According to BEEF-vdW, a neutral vacancy on the Sr sublattice (8-fold site) in AlMg3Sr4 (No. 123) (32-atom cell) has a DOS within ~0.4 eV of EF of 0.837 states/eV per atom.
According to EV93, the (110) surface of Au8Ge (I4/mmm) (18.5 Å film) has an electron work function of 4.21 eV.
According to BEEF-vdW, a neutral As-on-Ti antisite in a sheet of Ti2SiAsTe2 (24-atom cell) (remark: doubtful) has an electron work function of 4.79 eV.
At the r2SCAN level, Cu substituting for Fe in Fe2TlSe2 (I4/mmm) (1 in 10) (remark: doubtful: the cells may differ in a second way, such as a distortion that only some of them made, so their differences needn't come from the stated change) shows a DOS within ~0.4 eV of EF of 0.247 states/eV per atom and a spin polarization around the Fermi energy of -64.49 %.
At the PBEsol+U level, Ti5Se4 (No. 87) shows a DOS within ~0.4 eV of EF of 0.743 states/eV per atom.
According to PBEsol, Sn3Si3N8 (No. 9) has a V/N of 13.4 Å^3/atom.
According to MACE-MPA-0 (machine-learned potential), the Pt2TiZrSi2 (010) surface (No. 26) (22.3 Å film) has a surface energy γ of 2.05 J/m^2.
According to PBEsol, the (110) surface of Pd2Al (I4/mmm) (14.5 Å film) has a DOS within ~0.2 eV of EF of 0.362 states/eV per atom.
At the LDA level, a (001) film of ZrTaSi (about 7 Å thick (on the ordered crystal's own axes)) shows an electron work function of 3.51 eV.
At the r2SCAN level, a Mo dopant on a Sn site in alpha-tin monoxide (No. 129) (1 in 16) (remark: doubtful: it includes the strain energy of another functional's geometry) shows a substitution energy of 1.96 eV.
According to r2SCAN, the Hg2Yb (11-20) surface (No. 191) (9.7 Å film) has an average nearest-neighbour interatomic distance of 2.999 Å, a film thickness measured between the outermost atomic centers of 7.842 Å and a minimum nearest-neighbour distance of 2.806 Å.
At the HSE06 level, neutral antisite Pd on the Ag sublattice in Ag2PdF6 (No. 162) (27-atom cell) shows a calculated widest gap in the density of states around EF of 1.203 eV, a calculated energy separation between the highest filled and lowest empty states of 0.000 eV, a total magnetic moment per cell of 1 μB and a largest atomic spin magnetic moment of 1.480 μB.
At the PBEsol level, a Mn dopant on a Fe site (site 2 of 4) in SnFe8Hf3 (No. 8) (1 in 24) shows a substitution energy of 0.22 eV.
According to PBEsol, the Sn5Se5S (100) surface (No. 12) (18.3 Å film) has an electron work function of 4.98 eV.
At the HISS level, Ba3ScPb2O9 (P-3m1) shows a DOS within ~0.4 eV of EF of 0.302 states/eV per atom.
At the HSE06 level, Zn3CdSe2Te2 (No. 38) shows a ΔEf of -0.70 eV per atom.